DFT results

When TlCoCl3 (P6_3/mmc, no. 194) (biaxially strained by -0.8% in the (10-10) plane) is calculated with r²SCAN, the net magnetic moment μ is 0.60 μ_B/atom. When VClBr3 (Pmn2_1, no. 31) (at p = 4 GPa) is calculated with HSE06+D3(BJ), the net magnetic moment μ is 0.20 μ_B/atom. We ran OFR2 on Ta2AlCo5 (C222, no. 21) (-1.2% [100] uniaxial strain) and found that its net magnetic moment μ is 0.30 μ_B/atom. We ran HSE06 on MnCr2Se4 (P-1, no. 2) (biaxially strained by -2% in the (001) plane) and found that its net magnetic moment μ is 0.00 μ_B/atom.